First-principles data

slab model of the orthorhombic Pca21 HfO2 (011) surface (free-standing, 12 cation layers), polar along c, F⁻ addition (positive face) paired with O-to-F exchange (negative face), 1 of each per cell, in-plane area 37 Å² by r²SCAN+rVV10 (remark: not checked against measurements) => cation interlayer relaxation Δd_1,2 vs. bulk (counted from the P+ surface) -21.7 %, cation interlayer relaxation Δd_2,3 vs. bulk (counted from the P+ surface) 10.6 %, cation interlayer relaxation Δd_3,4 vs. bulk (counted from the P+ surface) -2.8 %, cation interlayer relaxation Δd_4,5 vs. bulk (counted from the P+ surface) 1.7 %, cation interlayer relaxation Δd_5,6 vs. bulk (counted from the P+ surface) -0.8 %, cation interlayer relaxation Δd_6,7 vs. bulk (counted from the P+ surface) 0.4 %